Relaxed structures from a DFT study of Be on Ga's site at the As core of the perfect 60° dislocation in GaAs (F-43m)

They can include metastable forms and reference structures, such as a clean host or a free molecule. Learned potentials proposed many of the starting structures, and made any amorphous part.

The defect in the dipole's cell (As288BeGa287, charge +1), relaxed in r2SCAN:
576
Lattice="18.9511 -19.7375 -0.8986 22.6495 19.7375 0.508 0 0 16.0337" pbc="T T T"
As 24.822 -0.433 -0.228
As 23.012 -3.709 0.006
Ga 18.327 -2.875 -0.014
Ga 25.321 -2.871 0.011
Ga 23.184 -6.174 0.136
As 16.084 -3.748 0.074
As 20.652 -16.863 0.211
Ga 23.037 -16.034 0.198
As 23.195 -13.565 0.236
Ga 25.563 -12.779 0.243
As 25.611 -10.283 0.227
Ga 20.933 -9.455 0.22
As 20.874 -6.992 0.158
As 27.959 -6.923 0.203
Ga 16.266 -6.188 0.217
As 30.337 -3.437 0.188
Ga 16.125 -16.037 0.269
As 16.278 -13.581 0.331
Ga 18.584 -12.743 0.266
As 18.626 -10.285 0.267
Ga 27.956 -9.445 0.267
Ga 30.301 -5.995 0.271
As 11.079 -0.625 0.323
Ga 14.07 -9.476 0.386
As 14.008 -7.053 0.387
Ga 11.62 -2.989 0.396
As 11.785 -10.285 0.516
Ga 32.877 -2.741 0.496
Ga 9.47 -6.349 0.619
As 7.161 -7.045 0.729
As 9.452 -3.968 0.744
As 40.437 -0.436 0.665
As 33.503 -0.319 0.742
Ga 35.914 0.444 0.697
As 36.461 2.868 0.842
Ga 5.177 -2.85 0.878
Ga 8.147 0.315 1.018
Ga 1.214 0.437 1.041
Ga 32.141 3.97 1.012
Ga 34.446 7.047 0.965
As 5.712 -0.44 1.069
As 8.821 2.738 1.133
As 32.133 6.358 1.067
As 29.905 3.11 1.152
As 11.313 5.998 1.246
Ga 27.563 7.076 1.246
Ga 29.815 10.285 1.168
Ga 11.343 3.442 1.256
Ga 13.644 6.92 1.324
As 13.656 9.443 1.274
As 27.523 9.497 1.263
Ga 15.999 10.269 1.348
Ga 25.333 13.593 1.343
Ga 25.448 3.741 1.419
As 18.401 6.15 1.408
As 25.313 6.187 1.358
Ga 20.707 6.98 1.405
As 20.668 9.442 1.378
Ga 22.972 10.281 1.354
As 23.029 12.738 1.383
As 16.065 12.758 1.355
Ga 18.425 13.556 1.398
As 25.509 16.043 1.425
As 14.428 -0.536 1.528
As 16.243 2.835 1.457
As 23.21 2.859 1.508
Ga 18.547 3.684 1.491
As 18.626 16.021 1.461
Ga 21.002 16.864 1.467
As 21.36 -0.44 1.748
Ga 16.661 0.387 1.661
Ga 23.62 0.419 1.733
As 28.275 -0.359 1.775
As 19.51 -3.714 2.014
Ga 21.792 -2.882 1.979
As 26.603 -3.658 2.06
Ga 14.917 -2.914 2.057
Ga 28.95 -2.774 2.12
Ga 30.271 0.901 2.072
Ga 19.542 -16.027 2.222
Ga 22.047 -12.739 2.239
As 22.097 -10.271 2.227
Ga 24.43 -9.46 2.221
As 17.418 -7.01 2.223
As 24.391 -6.981 2.157
Ga 19.7 -6.17 2.153
Ga 26.719 -6.14 2.183
As 17.203 -16.884 2.262
As 19.715 -13.567 2.264
Ga 15.184 -12.728 2.348
As 29.119 -10.32 2.291
Ga 17.486 -9.459 2.275
As 31.477 -6.888 2.307
As 15.2 -10.292 2.377
Ga 12.866 -6.251 2.404
As 12.728 -3.838 2.382
Ga 10.639 -9.512 2.541
Ga 33.854 -6.124 2.454
As 34.017 -3.638 2.507
As 10.608 -7.113 2.598
Ga 36.454 -2.863 2.57
As 36.974 -0.432 2.689
Ga 39.358 0.418 2.677
Ga 6.075 -6.202 2.757
Ga 8.46 -3.079 2.796
Ga 32.574 0.729 2.791
As 6.16 -3.774 2.865
Ga 35.464 3.791 2.865
As 35.541 6.214 2.95
As 2.276 -0.414 3.049
As 33.173 3.085 2.986
As 9.042 -0.713 3.082
Ga 4.658 0.433 3.071
As 5.21 2.861 3.108
Ga 7.661 3.614 3.131
Ga 30.998 7.118 3.094
Ga 28.764 3.905 3.173
As 7.763 6.108 3.161
As 28.718 6.312 3.234
Ga 10.141 6.886 3.229
As 30.965 9.519 3.151
As 12.663 2.708 3.303
Ga 12.487 10.317 3.257
Ga 26.394 10.307 3.282
As 26.427 12.743 3.333
Ga 13.139 0.242 3.417
As 26.599 2.912 3.429
Ga 14.981 3.636 3.42
As 14.875 6.122 3.353
As 21.88 6.158 3.415
Ga 17.202 6.964 3.398
Ga 24.16 7.006 3.365
As 17.179 9.443 3.362
As 24.112 9.456 3.351
Ga 19.507 10.263 3.382
As 19.573 12.729 3.4
Ga 21.902 13.565 3.396
Ga 24.439 16.891 3.443
As 19.762 2.856 3.521
Ga 22.038 3.701 3.496
As 22.103 16.024 3.465
As 17.89 -0.442 3.713
Ga 20.154 0.41 3.711
Ga 27.045 0.495 3.727
As 24.822 -0.434 3.78
As 23.012 -3.71 4.014
Ga 18.327 -2.875 3.994
Ga 25.321 -2.872 4.019
Ga 23.184 -6.176 4.145
As 16.084 -3.748 4.082
As 20.65 -16.862 4.222
Ga 23.034 -16.031 4.217
As 23.194 -13.562 4.246
As 25.61 -10.278 4.238
Ga 20.933 -9.456 4.229
As 20.875 -6.992 4.166
As 27.959 -6.922 4.212
Ga 16.265 -6.189 4.225
As 30.338 -3.436 4.197
Ga 16.126 -16.038 4.278
As 16.279 -13.582 4.339
Ga 25.561 -12.772 4.261
Ga 18.585 -12.744 4.275
As 18.627 -10.286 4.275
Ga 27.956 -9.443 4.277
Ga 30.301 -5.994 4.279
Ga 14.069 -9.474 4.393
As 14.006 -7.05 4.393
Ga 11.639 -3.006 4.414
As 11.128 -0.635 4.385
As 11.783 -10.281 4.525
Ga 32.879 -2.741 4.504
Ga 9.475 -6.359 4.632
As 7.162 -7.047 4.739
As 40.43 -0.436 4.676
Ga 35.917 0.443 4.705
As 9.466 -3.978 4.764
As 33.506 -0.32 4.75
Ga 5.178 -2.852 4.894
As 36.463 2.868 4.85
Ga 32.141 3.971 5.02
Ga 34.445 7.049 4.974
As 5.712 -0.438 5.085
Ga 8.139 0.333 5.081
Ga 1.203 0.44 5.059
As 8.823 2.745 5.149
As 32.132 6.359 5.076
As 29.904 3.111 5.16
Ga 29.816 10.284 5.177
Ga 11.354 3.449 5.272
As 11.314 6.001 5.257
Ga 13.648 6.921 5.334
Ga 27.563 7.076 5.255
As 13.657 9.444 5.283
As 27.523 9.497 5.271
Ga 25.447 3.741 5.427
As 18.403 6.151 5.417
As 25.313 6.187 5.366
Ga 20.709 6.981 5.414
As 20.669 9.443 5.387
Ga 16 10.269 5.357
Ga 22.973 10.281 5.363
As 23.03 12.739 5.392
As 16.065 12.759 5.364
Ga 18.425 13.556 5.407
Ga 25.334 13.592 5.353
As 25.51 16.043 5.437
As 14.439 -0.535 5.547
As 16.248 2.836 5.469
As 23.21 2.859 5.517
Ga 18.551 3.685 5.501
As 18.625 16.021 5.47
Ga 21 16.864 5.478
Ga 16.67 0.39 5.672
Ga 23.62 0.419 5.741
As 21.36 -0.44 5.755
As 28.274 -0.359 5.783
As 19.511 -3.714 6.021
Ga 21.792 -2.882 5.987
As 26.603 -3.658 6.068
Ga 14.923 -2.917 6.069
Ga 28.95 -2.773 6.129
Ga 30.271 0.901 6.077
Ga 19.542 -16.027 6.234
As 22.097 -10.271 6.237
Ga 24.43 -9.46 6.234
As 17.419 -7.011 6.23
As 24.391 -6.981 6.166
Ga 19.7 -6.171 6.16
Ga 26.718 -6.14 6.192
As 17.203 -16.884 6.272
As 19.715 -13.566 6.274
Ga 22.048 -12.74 6.252
As 29.119 -10.32 6.301
Ga 17.486 -9.459 6.283
As 31.477 -6.888 6.315
Ga 15.184 -12.728 6.355
As 15.2 -10.292 6.383
Ga 12.869 -6.256 6.417
As 12.737 -3.844 6.404
Ga 33.854 -6.124 6.463
As 34.017 -3.638 6.516
Ga 10.639 -9.51 6.553
As 10.609 -7.111 6.615
Ga 36.454 -2.863 6.581
As 36.974 -0.432 6.7
Ga 39.358 0.418 6.691
Ga 6.077 -6.2 6.767
Ga 8.466 -3.079 6.811
Ga 32.573 0.728 6.797
As 6.165 -3.772 6.878
Ga 35.464 3.791 6.872
As 33.173 3.085 6.994
As 35.541 6.214 6.957
As 9.04 -0.714 7.126
As 2.277 -0.414 7.059
Ga 4.659 0.434 7.095
As 5.211 2.862 7.122
Ga 30.998 7.119 7.103
Ga 7.663 3.613 7.157
Ga 28.764 3.905 7.182
As 7.763 6.107 7.173
As 28.719 6.312 7.242
Ga 10.141 6.887 7.243
As 30.965 9.52 7.161
As 12.664 2.709 7.317
Ga 12.487 10.317 7.266
Ga 26.395 10.308 7.291
As 26.429 12.744 7.342
Ga 13.139 0.242 7.432
As 26.599 2.913 7.438
Ga 14.982 3.637 7.43
As 14.876 6.123 7.363
As 21.881 6.159 7.424
Ga 17.202 6.965 7.407
Ga 24.161 7.006 7.374
As 17.179 9.443 7.371
As 24.113 9.456 7.36
Ga 19.507 10.263 7.39
As 19.574 12.73 7.409
Ga 21.902 13.566 7.406
As 19.762 2.857 7.532
Ga 22.039 3.702 7.506
As 22.104 16.024 7.474
Ga 24.44 16.892 7.455
As 17.894 -0.442 7.724
Ga 20.158 0.41 7.72
Ga 27.045 0.496 7.736
As 24.822 -0.433 7.788
As 23.011 -3.708 8.022
Ga 18.331 -2.876 8.003
Ga 25.321 -2.871 8.028
As 16.089 -3.749 8.093
As 20.652 -16.862 8.232
Ga 23.037 -16.035 8.236
As 25.611 -10.284 8.249
Ga 20.932 -9.455 8.238
As 20.874 -6.992 8.174
As 27.959 -6.923 8.221
Ga 16.267 -6.19 8.234
Ga 23.183 -6.174 8.153
As 30.337 -3.437 8.205
Ga 16.125 -16.036 8.287
As 16.278 -13.581 8.347
As 23.196 -13.565 8.257
Ga 25.564 -12.78 8.278
Ga 18.584 -12.743 8.284
As 18.626 -10.285 8.284
Ga 27.956 -9.444 8.287
Ga 30.301 -5.995 8.288
Ga 14.071 -9.478 8.402
As 14.01 -7.055 8.404
Ga 11.639 -3.002 8.43
As 11.134 -0.63 8.414
As 11.786 -10.285 8.533
Ga 32.877 -2.741 8.513
Ga 9.473 -6.344 8.648
As 40.437 -0.436 8.687
Ga 35.914 0.444 8.713
As 7.164 -7.042 8.75
As 9.462 -3.962 8.791
As 33.503 -0.319 8.758
Ga 5.181 -2.846 8.909
As 36.461 2.868 8.859
Ga 32.141 3.97 9.028
Ga 34.446 7.046 8.981
As 5.718 -0.437 9.1
Ga 1.215 0.438 9.077
As 32.133 6.358 9.084
Ga 8.164 0.309 9.152
As 8.825 2.736 9.166
As 29.904 3.11 9.169
Ga 29.817 10.288 9.187
Ga 11.345 3.446 9.284
As 11.313 6.001 9.268
Ga 13.645 6.921 9.343
Ga 27.564 7.078 9.264
As 13.657 9.443 9.291
As 27.524 9.499 9.281
Ga 25.448 3.742 9.436
As 18.402 6.151 9.426
As 25.314 6.188 9.375
Ga 20.708 6.981 9.423
As 20.669 9.443 9.395
Ga 16 10.269 9.366
Ga 22.973 10.282 9.371
As 23.031 12.739 9.401
As 16.065 12.759 9.372
Ga 18.425 13.556 9.416
Ga 25.335 13.594 9.362
As 25.513 16.044 9.447
As 16.245 2.836 9.481
As 23.211 2.859 9.526
Ga 18.549 3.685 9.51
As 18.626 16.022 9.479
Ga 21.002 16.865 9.488
As 14.443 -0.534 9.555
Ga 16.673 0.391 9.682
Ga 23.621 0.419 9.75
As 21.361 -0.439 9.765
As 28.274 -0.359 9.791
As 19.512 -3.714 10.031
Ga 21.793 -2.881 9.996
As 26.603 -3.658 10.077
Ga 14.923 -2.916 10.077
Ga 28.95 -2.773 10.137
Ga 30.27 0.901 10.088
Ga 19.542 -16.027 10.242
As 22.097 -10.271 10.245
Ga 24.429 -9.458 10.24
As 17.42 -7.011 10.24
As 24.39 -6.979 10.174
Ga 19.7 -6.17 10.17
Ga 26.718 -6.139 10.2
As 17.202 -16.884 10.279
As 19.714 -13.566 10.282
Ga 22.047 -12.739 10.26
As 29.119 -10.322 10.309
Ga 17.486 -9.459 10.292
As 31.477 -6.889 10.324
Ga 15.184 -12.728 10.364
As 15.201 -10.293 10.393
Ga 12.871 -6.258 10.425
As 12.739 -3.848 10.413
Ga 33.853 -6.125 10.471
As 34.016 -3.639 10.524
Ga 10.64 -9.514 10.559
As 10.612 -7.116 10.62
Ga 36.453 -2.863 10.588
As 36.972 -0.432 10.707
Ga 39.355 0.419 10.697
Ga 6.077 -6.194 10.777
Ga 8.459 -3.024 10.831
Ga 32.573 0.729 10.807
As 6.168 -3.768 10.892
Ga 35.464 3.791 10.881
As 33.173 3.085 11.002
As 35.541 6.213 10.966
As 2.296 -0.415 11.074
Ga 4.695 0.417 11.137
As 5.22 2.854 11.131
Ga 30.999 7.118 11.111
Ga 7.685 3.584 11.201
Ga 28.764 3.905 11.19
As 7.767 6.089 11.186
As 30.966 9.519 11.169
As 8.933 -0.664 11.264
As 12.65 2.709 11.329
As 28.719 6.312 11.251
Ga 10.137 6.883 11.255
Ga 12.486 10.315 11.275
Ga 26.395 10.31 11.3
Ga 13.12 0.243 11.425
As 26.6 2.913 11.446
Ga 14.97 3.634 11.44
As 14.873 6.12 11.371
As 21.881 6.159 11.432
Ga 17.199 6.963 11.416
Ga 24.161 7.007 11.383
As 17.178 9.442 11.379
As 24.113 9.457 11.368
Ga 19.506 10.263 11.399
As 19.574 12.729 11.418
As 26.43 12.745 11.351
Ga 21.903 13.566 11.415
As 19.762 2.857 11.54
Ga 22.039 3.702 11.514
As 22.107 16.024 11.483
Ga 24.444 16.895 11.467
As 17.893 -0.441 11.734
Ga 20.157 0.41 11.729
Ga 27.045 0.495 11.744
As 24.822 -0.433 11.797
As 23.012 -3.708 12.031
Ga 18.329 -2.875 12.012
Ga 25.321 -2.871 12.036
As 16.087 -3.748 12.103
As 20.652 -16.864 12.239
Ga 23.04 -16.036 12.234
Ga 20.933 -9.455 12.246
As 20.875 -6.991 12.183
As 27.959 -6.922 12.229
Ga 16.267 -6.189 12.243
Ga 23.184 -6.174 12.162
As 30.337 -3.437 12.214
Ga 16.125 -16.037 12.295
As 23.196 -13.565 12.263
Ga 25.564 -12.775 12.276
Ga 18.584 -12.743 12.292
As 18.626 -10.285 12.293
As 25.61 -10.28 12.254
Ga 27.956 -9.443 12.294
Ga 30.301 -5.995 12.296
As 16.278 -13.581 12.356
Ga 14.07 -9.477 12.412
As 14.01 -7.054 12.414
Ga 11.628 -2.993 12.427
As 11.112 -0.626 12.402
As 11.785 -10.285 12.542
Ga 32.877 -2.741 12.521
Ga 9.474 -6.35 12.648
As 40.431 -0.437 12.692
Ga 35.914 0.443 12.722
As 7.163 -7.046 12.756
As 9.458 -3.973 12.784
As 33.504 -0.319 12.767
Ga 5.199 -2.795 12.912
As 36.461 2.868 12.867
Ga 32.141 3.97 13.037
Ga 34.446 7.047 12.99
As 5.86 -0.418 13.103
Be 8.148 0.321 13.115
Ga 1.207 0.436 13.075
As 32.133 6.358 13.093
As 8.804 2.587 13.169
As 29.904 3.11 13.177
Ga 29.816 10.286 13.194
Ga 11.274 3.409 13.282
As 11.306 5.979 13.272
Ga 13.635 6.91 13.35
Ga 27.563 7.076 13.272
As 13.653 9.437 13.299
As 27.523 9.497 13.288
Ga 25.448 3.742 13.444
As 18.402 6.151 13.434
As 25.314 6.187 13.383
Ga 20.708 6.981 13.431
As 20.67 9.445 13.403
Ga 15.996 10.266 13.374
Ga 22.975 10.285 13.379
As 23.036 12.744 13.409
As 16.063 12.756 13.38
Ga 18.423 13.555 13.423
Ga 25.341 13.604 13.37
As 16.244 2.835 13.486
As 23.21 2.859 13.534
Ga 18.548 3.684 13.518
As 18.624 16.021 13.487
As 25.532 16.056 13.453
Ga 20.999 16.864 13.494
As 14.431 -0.533 13.556
Ga 16.663 0.387 13.69
As 21.361 -0.439 13.774
As 28.274 -0.359 13.8
Ga 23.621 0.419 13.759
As 19.511 -3.714 14.04
Ga 21.793 -2.881 14.005
As 26.603 -3.658 14.085
Ga 14.917 -2.911 14.084
Ga 28.95 -2.773 14.146
Ga 30.271 0.901 14.095
Ga 19.542 -16.027 14.247
Ga 24.429 -9.458 14.247
As 17.419 -7.01 14.249
As 24.39 -6.979 14.183
Ga 19.7 -6.17 14.178
Ga 26.718 -6.139 14.208
As 17.203 -16.884 14.288
As 19.714 -13.566 14.29
Ga 22.047 -12.739 14.265
As 22.097 -10.271 14.253
As 29.119 -10.323 14.316
Ga 17.487 -9.459 14.301
As 31.477 -6.889 14.331
Ga 15.184 -12.728 14.373
As 15.201 -10.293 14.402
Ga 12.868 -6.252 14.433
As 12.73 -3.842 14.414
Ga 33.853 -6.125 14.479
As 34.016 -3.639 14.532
Ga 10.64 -9.513 14.568
As 10.61 -7.115 14.626
Ga 36.453 -2.864 14.596
As 36.972 -0.432 14.716
Ga 39.356 0.418 14.704
Ga 6.076 -6.195 14.781
Ga 8.457 -3.029 14.819
Ga 32.573 0.728 14.815
As 6.165 -3.769 14.886
Ga 35.464 3.791 14.89
As 9.009 -0.654 15.001
As 33.173 3.085 15.011
As 35.541 6.213 14.974
As 2.294 -0.416 15.068
Ga 4.691 0.416 15.058
As 5.219 2.852 15.134
Ga 7.681 3.589 15.121
Ga 30.999 7.118 15.12
Ga 28.765 3.904 15.199
As 7.765 6.092 15.181
As 30.965 9.518 15.177
As 12.649 2.709 15.318
As 28.719 6.312 15.259
Ga 10.137 6.882 15.25
Ga 12.486 10.315 15.281
Ga 26.394 10.309 15.307
Ga 13.115 0.243 15.432
Ga 14.968 3.633 15.443
As 14.872 6.12 15.377
As 21.88 6.158 15.44
Ga 17.199 6.963 15.423
Ga 24.16 7.006 15.391
As 17.178 9.441 15.387
As 24.113 9.456 15.376
Ga 19.506 10.262 15.407
As 19.574 12.729 15.425
As 26.429 12.744 15.358
Ga 21.903 13.566 15.42
As 19.762 2.856 15.547
As 26.6 2.913 15.455
Ga 22.038 3.701 15.522
As 22.105 16.024 15.489
Ga 24.442 16.894 15.463
As 17.891 -0.442 15.741
Ga 20.155 0.409 15.737
Ga 27.045 0.495 15.753
